{"formula": "ordered CdS0.5Te0.5", "sg": "R3m, No. 160", "xc": "Stillinger-Weber (force field)", "remark": "without LO-TO splitting", "highest optical phonon frequency at Γ [cm⁻¹]": 353}
{"formula": "L12 CrPt3", "sg": "Pm-3m, No. 221", "case": "+1.5% isotropic strain within the (001) plane", "xc": "LDA", "remark": "without LO-TO splitting", "highest optical phonon frequency at Γ [cm⁻¹]": 204}
{"formula": "Sn2Si2CGe3", "sg": "Amm2, No. 38", "case": "at a pressure of 8 GPa", "xc": "HSE06", "remark": "without LO-TO splitting", "highest optical phonon frequency at Γ [cm⁻¹]": 587}
{"formula": "MnZnSn", "sg": "P4/nmm", "case": "on the lattice of MnZnGe", "xc": "SevenNet-0 (machine-learned potential)", "remark": "without LO-TO splitting", "highest optical phonon frequency at Γ [cm⁻¹]": 265}
{"formula": "Li2TlAsTe4", "sg": "I-42m", "xc": "MACE-MPA-0 (machine-learned potential)", "remark": "without LO-TO splitting", "highest optical phonon frequency at Γ [cm⁻¹]": 296}
{"formula": "ScGa5N6", "sg": "P-4m2, No. 115", "xc": "PET-OMat-S (machine-learned potential)", "remark": "without LO-TO splitting", "highest optical phonon frequency at Γ [cm⁻¹]": 699}
{"formula": "BaHfSb2O8", "sg": "C2/m, No. 12", "xc": "r2SCAN", "remark": "without LO-TO splitting", "highest optical phonon frequency at Γ [cm⁻¹]": 861}
{"formula": "CdZn3Se4", "sg": "R3m", "case": "-1.2% biaxial strain in the (11-20) plane", "xc": "HSE06", "remark": "without LO-TO splitting", "highest optical phonon frequency at Γ [cm⁻¹]": 240}
{"formula": "Dy4Ni4BiSb3", "sg": "P-43m, No. 215", "xc": "PET-OMat-S (machine-learned potential)", "remark": "without LO-TO splitting", "highest optical phonon frequency at Γ [cm⁻¹]": 178}
{"formula": "PbSiC", "sg": "Imm2", "xc": "HSE06", "remark": "doubtful: the k-mesh, or the interpolation on it, may be too coarse; without LO-TO splitting", "highest optical phonon frequency at Γ [cm⁻¹]": 573}
{"formula": "Cu2HgGeTe2SSe", "sg": "Cm", "case": "-1.2% uniaxial strain along [001]", "xc": "PET-MAD-S 1.6 (machine-learned potential)", "remark": "without LO-TO splitting", "highest optical phonon frequency at Γ [cm⁻¹]": 305}
{"formula": "MgCuTeF", "sg": "P4/nmm", "xc": "PBEsol", "remark": "without LO-TO splitting", "highest optical phonon frequency at Γ [cm⁻¹]": 297}
{"formula": "Ta2NbRu", "sg": "P4/mmm, No. 123", "case": "-2.25% (100) biaxial strain, out-of-plane dimension fixed", "xc": "PBEsol", "remark": "without LO-TO splitting", "highest optical phonon frequency at Γ [cm⁻¹]": 277}
{"formula": "Si2CN4", "sg": "Aea2", "case": "+1.2% uniaxial strain along [100]", "xc": "PET-MAD-S 1.6 (machine-learned potential)", "remark": "without LO-TO splitting", "highest optical phonon frequency at Γ [cm⁻¹]": 2266}
{"formula": "Zr4RuCu", "sg": "Cmmm, No. 65", "xc": "HSE06", "remark": "without LO-TO splitting", "highest optical phonon frequency at Γ [cm⁻¹]": 236}
{"formula": "AuPd2Sn", "sg": "P3m1", "xc": "PET-OMat-S (machine-learned potential)", "remark": "without LO-TO splitting", "highest optical phonon frequency at Γ [cm⁻¹]": 191}
{"formula": "AgHgPTe4", "sg": "Pc, No. 7", "xc": "SevenNet-l3i5+D3(BJ) (machine-learned potential)", "remark": "without LO-TO splitting", "highest optical phonon frequency at Γ [cm⁻¹]": 313}
{"formula": "InGa2AlAs4", "sg": "Pmm2, No. 25", "case": "+2.4% isotropic strain within the (100) plane", "xc": "HSE06", "remark": "without LO-TO splitting", "highest optical phonon frequency at Γ [cm⁻¹]": 364}
{"formula": "ReB2-type RuB2", "sg": "P6_3/mmc, No. 194", "xc": "PET-OMAD-S (machine-learned potential)", "remark": "without LO-TO splitting", "highest optical phonon frequency at Γ [cm⁻¹]": 720}
{"formula": "Ag2CdPbTe4", "sg": "I-42m, No. 121", "xc": "r2SCAN", "remark": "without LO-TO splitting", "highest optical phonon frequency at Γ [cm⁻¹]": 142}
{"formula": "Al6As5Sb", "sg": "C222, No. 21", "case": "at a pressure of 2 GPa", "xc": "PBEsol", "remark": "without LO-TO splitting", "highest optical phonon frequency at Γ [cm⁻¹]": 385}
{"formula": "FrAu2CuSe2", "sg": "C2/m", "case": "-1% uniaxial strain along [010]", "xc": "r2SCAN", "remark": "without LO-TO splitting", "highest optical phonon frequency at Γ [cm⁻¹]": 300}
{"formula": "NiAuIn2", "sg": "P4/mmm, No. 123", "case": "at a pressure of 10 GPa", "xc": "MACE-MPA-0 (machine-learned potential)", "remark": "without LO-TO splitting", "highest optical phonon frequency at Γ [cm⁻¹]": 184}
{"formula": "Nb2TaMo2", "sg": "I4/mmm, No. 139", "xc": "PBEsol", "remark": "without LO-TO splitting", "highest optical phonon frequency at Γ [cm⁻¹]": 247}
{"formula": "TiCo2Pt", "sg": "P4/mmm", "case": "-1.5% biaxial strain in the (001) plane", "xc": "PBEsol", "remark": "doubtful: the cell isn't fully relaxed; without LO-TO splitting", "highest optical phonon frequency at Γ [cm⁻¹]": 268}
{"formula": "YRhCoP2", "sg": "I-4m2", "xc": "r2SCAN", "remark": "not the ground state; without LO-TO splitting", "highest optical phonon frequency at Γ [cm⁻¹]": 401}
{"formula": "Ge5C3", "sg": "R3m", "xc": "HSE06", "remark": "without LO-TO splitting", "highest optical phonon frequency at Γ [cm⁻¹]": 755}
{"formula": "TaVO5", "sg": "P-1, No. 2", "xc": "PET-MAD-S 1.6 (machine-learned potential)", "remark": "without LO-TO splitting", "highest optical phonon frequency at Γ [cm⁻¹]": 923}
{"formula": "Ba2GaAl", "sg": "R3m", "xc": "HISS", "remark": "without LO-TO splitting", "highest optical phonon frequency at Γ [cm⁻¹]": 306}
{"formula": "Li7TaO6", "sg": "R3, No. 146", "case": "-0.75% isotropic strain within the (11-20) plane", "xc": "PBEsol", "remark": "without LO-TO splitting", "highest optical phonon frequency at Γ [cm⁻¹]": 747}
{"formula": "MgSe2", "sg": "R-3m, No. 166", "case": "+3.6% isotropic strain within the (0001) plane", "xc": "LDA", "remark": "without LO-TO splitting", "highest optical phonon frequency at Γ [cm⁻¹]": 271}
{"formula": "Cs2CaGeCl6", "sg": "Fm-3m, No. 225", "xc": "HSE06", "remark": "without LO-TO splitting", "highest optical phonon frequency at Γ [cm⁻¹]": 263}